First-principles data

We ran PBE+D3 on a 2D slab of BiSbSeTe2 (two monolayers stacked with a 180° twist, tellurium above tellurium) (remark: doubtful) and found that its ionization potential is 5.7 eV.
When a 2D slab of ordered In0.5Ga0.5S0.5Se0.5 is calculated with HSE06@PBE (remark: doubtful), the ionization potential is 6.4 eV.
When a sheet of ZrS2 (two layers, turned 180°, S over Zr) is calculated with PBE+D3(BJ), the ionization potential is 6.4 eV.
When a 2D slab of InS (indium monosulfide) (2L, θ = 180°, S atop In) is calculated with HSE06@PBE, the ionization potential is 6.6 eV.
When a 2D slab of GaS (gallium(II) sulfide) (two monolayers in the same orientation, sulfur above gallium) is calculated with LDA, the ionization potential is 6.1 eV.
We ran LDA on a 2D slab of InSbSeTe2 (remark: doubtful) and found that its ionization potential is 5.6 eV.
We ran PBE+D3(BJ) on a 2D slab of PtSSe (2L, θ = 180°, Se atop Pt) (remark: doubtful) and found that its ionization potential is 6.0 eV.
We ran HSEsol on a 2D slab of BiSbSe2Te (parallel-stacked bilayer, Se on top of Se) (remark: doubtful) and found that its ionization potential is 5.8 eV.